With r2SCAN+rVV10, we obtain for AlMe2Cl adsorbed on GaN(0001), with three Cl for every four top Ga atoms (coverage 0.95 per nm², intact) (remark: the slab has an unscreened polarization field; at best metastable, as a reacted form is lower in r2SCAN+rVV10; a bond of the surface opens) a length of the shortest adsorbate-to-surface Al-Cl bond of 2.30 angstrom, a length of the shortest adsorbate-to-surface C-Ga bond of 2.00 angstrom, a largest change in Al-C bond length on adsorption of 0.254 angstrom and a largest change in Al-Cl bond length on adsorption of -0.010 angstrom.
Calculations on AlCl₃ on Cl-terminated Ge(111), all top-layer Ge dangling bonds capped by Cl (coverage 0.80 per nm², intact) with r2SCAN+rVV10 yield a length of the shortest adsorbate-to-surface Al-Cl bond of 2.68 angstrom and a largest change in Al-Cl bond length on adsorption of 0.017 angstrom.
With r2SCAN+rVV10, we obtain for AlCl3 adsorbed on chlorinated α-Al2O3(0001), with 5.1 terminal Cl and 5.1 bridging OH per nm² (coverage 0.73 per nm², intact) a length of the shortest adsorbate-to-surface Al-Cl bond of 2.31 angstrom, a smallest H-acceptor separation among surface-donated O-H···Cl hydrogen bonds of 2.16 angstrom and a largest change in Al-Cl bond length on adsorption of 0.064 angstrom.
With r2SCAN+rVV10, we obtain for (CH3)2AlCl adsorbed on Si(100)-(2×1) with each dimer atom bonded to a single Cl (coverage 0.85 per nm², intact) (remark: at best metastable, as a reacted form is lower in r2SCAN+rVV10) a length of the shortest adsorbate-to-surface Al-Cl bond of 2.84 angstrom and a largest change in Al-Cl bond length on adsorption of 0.012 angstrom.
With r2SCAN+rVV10, we obtain for AlMe2(OiPr) adsorbed on Si0.5Ge0.5(100)-(2×1), with one Cl on each dimer atom (coverage 0.82 per nm², intact) (remark: one random arrangement of the alloy; at best metastable, as a reacted form is lower in r2SCAN+rVV10) a length of the shortest adsorbate-to-surface Al-Cl bond of 2.89 angstrom.